We ran r²SCAN+U on FeCrO4 [I41md] and found that its calculated band-gap energy is 0.00 eV. When SrO2 [P1] is calculated with DD-RSH-CAM with spin-orbit coupling, the calculated band-gap energy is 5.49 eV.